First-principles data

When layered hexagonal AlN alloyed with Zn and Zr (16.7% and 16.7% of the cation sublattice, respectively), flat layers imposed (σ = 0, single SQS configuration, Al32Zn8Zr8N48) is calculated with DFT (r2SCAN) (remark: the same calculation in HSE06 missed its lab check), the calculated band gap (counting any defect levels) is 0.88 eV.